Calculated properties

* WMoS4 (#12), P = 1.5 GPa: GFN1-xTB (tight binding) hole effective mass (harmonic mean over directions) 0.759 m_0
* empressite (AgTe), -3.6% (001) biaxial strain: DFT (PBE) hole effective mass (harmonic mean over directions) 0.465 m_0, strain-induced change in total energy 12.90 meV/atom, average in-plane normal stress (+ tensile, − compressive) -2.089 GPa
* M'-type yttrium tantalate, -3% (100) biaxial strain: DFT (PBEsol) hole effective mass (harmonic mean over directions) 1.742 m_0, strain-induced change in total energy 20.61 meV/atom, average in-plane normal stress (+ tensile, − compressive) -9.102 GPa
* In3GaSe4 (#156): PBE+D3(BJ) hole effective mass (harmonic mean over directions) 0.124 m_0, G_Hill 14.96 GPa, polycrystalline Young's modulus (Hill) 37.94 GPa, elastic stiffness coefficient c11 67.24 GPa, elastic stiffness coefficient c12 20.90 GPa
* Ba3ZrTi2O9 (#25), +3.6% (001) biaxial strain: DFT (PBE) (remark: doubtful) hole effective mass (harmonic mean over directions) 1.342 m_0
* Sn4Se5S3 (#8), [100] axis strained uniaxially by -1%: r²SCAN+D3(BJ) (remark: doubtful) hole effective mass (harmonic mean over directions) 0.750 m_0
* Li2VNbO6 (#83), same cell size and shape as Li2TaNbO6: DFT (PBE) (remark: doubtful) hole effective mass (harmonic mean over directions) 1.850 m_0
* ZrPtS4 (#10), [010] axis strained uniaxially by +1%: PBE+D3(BJ) hole effective mass (harmonic mean over directions) 0.513 m_0, strain-induced change in total energy 0.885 meV/atom, axial stress under uniaxial loading (tensile positive) 1.475 GPa
* BePbF4 (#62): RPBE (remark: doubtful) hole effective mass (harmonic mean over directions) 2.146 m_0
* B5P3As2 (R3m), +3% biaxial strain in the (0001) plane, other dimensions held: DFT-LDA hole effective mass (harmonic mean over directions) 0.268 m_0, strain-induced change in total energy 27.79 meV/atom, average in-plane normal stress (+ tensile, − compressive) 11.51 GPa
* cubic perovskite RbZnF3 (Pm-3m), +1% biaxial strain in the (110) plane: DFT (PBEsol) (remark: doubtful) hole effective mass (harmonic mean over directions) 1.231 m_0
* Ge3Si3N8 (#146): DFT (PBE) (remark: doubtful) hole effective mass (harmonic mean over directions) 1.536 m_0